Computed values

[DFT (PBEsol)] GaSe, sheet: average electron effective mass = 0.15 mₑ
[DFT (PBEsol)] monoclinic BiSbSe3 (C2): average electron effective mass = 0.17 mₑ
[DFT (PBEsol)] Li2BeSiO4 (C2221), -1.5% biaxial strain in the (001) plane, other dimensions held: average electron effective mass = 0.57 mₑ
[BLYP] t-ZrO2: average electron effective mass = 0.84 mₑ
[DFT (PBE)] monoclinic Na3WN3 (Cc), +1.5% biaxial strain in the (010) plane, other dimensions held: average electron effective mass = 0.75 mₑ
[PBE+D3] orthorhombic SnGe2SiO8 (Immm): average electron effective mass = 0.26 mₑ
[DFT (PBE)] InBPSb (R3m), at 3 GPa: average electron effective mass = 0.31 mₑ
[PBE+D3(BJ)] monoclinic InGaAl2O6 (Cm), +4.5% biaxial strain in the (100) plane: average electron effective mass = 0.29 mₑ
[DFT (r2SCAN)] orthorhombic LiAlTi2O6 (Pmm2), at 9 GPa (remark: doubtful): average electron effective mass = 3.82 mₑ
[DFT (r2SCAN)] tetragonal YAlGa2N4 (I-4), -0.8% uniaxial strain along [001]: average electron effective mass = 0.26 mₑ
[rev-vdW-DF2] SnGePCl, 2D sheet, +2.25% biaxial strain in its plane: average electron effective mass = 0.22 mₑ
[DFT (PBE)] orthorhombic TaNbO5 (Pmm2): average electron effective mass = 0.66 mₑ
[r2SCAN+D3(BJ)] AlB3N4 (Imm2), at 1 GPa: average electron effective mass = 0.65 mₑ
[DFT (r2SCAN)] AuGaF4 (Cmmm): average electron effective mass = 0.63 mₑ
[rev-vdW-DF2] orthorhombic Sn2SSe (Pmn21), +3% biaxial strain in the (010) plane, other dimensions held: average electron effective mass = 0.22 mₑ
[DFT (PBEsol)] orthorhombic KScSn2O6 (Amm2): average electron effective mass = 0.23 mₑ
[DFT (r2SCAN)] orthorhombic AlTaO4 (Cmc21), +1.5% biaxial strain in the (001) plane, other dimensions held (remark: doubtful): average electron effective mass = 2.09 mₑ
[PBE+D3(BJ)] GaB5N4P2 (Amm2): average electron effective mass = 0.26 mₑ
[GLLB-SC] WMoS2Se2 (P3m1), -2.4% biaxial strain in the (0001) plane: average electron effective mass = 0.70 mₑ
[DFT (PBEsol)] orthorhombic LaBiAl2O6 (Imm2): average electron effective mass = 0.35 mₑ
[DFT (PBEsol)] high quartz (SiO2), -1.6% biaxial strain in the (0001) plane: average electron effective mass = 0.53 mₑ [measured: SiO2 (amorphous): electron mass = 0.5 m_e (film, tunnelling effective mass, thermally grown thin oxide, Fowler-Nordheim tunnelling)]
[PBE+D3(BJ)] triclinic Al7P4As2Sb (P1), on the lattice of Ga7P4As2Sb (remark: doubtful): average electron effective mass = 0.33 mₑ
[GLLB-SC] In2ClBr, 2D sheet: average electron effective mass = 0.37 mₑ
[DFT (r2SCAN)] tetragonal CaGeSn2O6 (P4/mmm) (remark: doubtful): average electron effective mass = 0.65 mₑ
[mBJ] monoclinic In2GaAl2P5 (Cm), -3% biaxial strain in the (001) plane: average electron effective mass = 0.39 mₑ
[DFT (PBEsol)] triclinic SbTiNbO6 (P-1), -1% biaxial strain in the (001) plane (remark: doubtful): average electron effective mass = 2.16 mₑ
[DFT (r2SCAN)] tetragonal NaLaHfSnO6 (I-4), -1.6% uniaxial strain along [110] (remark: doubtful): average electron effective mass = 1.11 mₑ
[LAK] hexagonal In2GaAlS6 (P-6m2), at 2 GPa: average electron effective mass = 0.22 mₑ
[PBE+D3] InGa3Al2N6 (P3m1): average electron effective mass = 0.19 mₑ
[DFT (PBE)] monoclinic Lu2TaNbO8 (P2), -1.2% biaxial strain in the (010) plane (remark: doubtful): average electron effective mass = 3.52 mₑ
[DFT (PBEsol)] tetragonal YBiAl2O6 (I-42m): average electron effective mass = 0.29 mₑ
[GFN1-xTB (tight binding)] trigonal TiO2 (P3221), +0.8% biaxial strain in the (0001) plane: average electron effective mass = 1.98 mₑ [measured: unstrained TiO2 (anatase, I41/amd): electron mass = 1 m_e (single crystal)]